A15 GaNb3 by MS2 => near-Fermi-level density of states (DOS, window half-width ≈ 0.4 eV) 1.239 states/eV per atom
BiS4Sr3 [No. 139], neutral S-site vacancy (VS) (next to 1 Bi and 5 Sr), 32-atom cell by GGA-PBEsol => near-Fermi-level density of states (DOS, window half-width ≈ 0.4 eV) 0.277 states/eV per atom
ZrS3 [P21/m] by PET-MAD-S 1.6+D3(BJ) (machine-learned potential) => G_VRH 25.39 GPa, polycrystalline Young's modulus (Hill) 62.24 GPa, ν_VRH 0.226
Pt2Si3 [P63/mmc], Ti substituting for Si (4-fold site), 1 in 18 by PET-OMat-S (machine-learned potential) => substitution energy E_sub -0.45 eV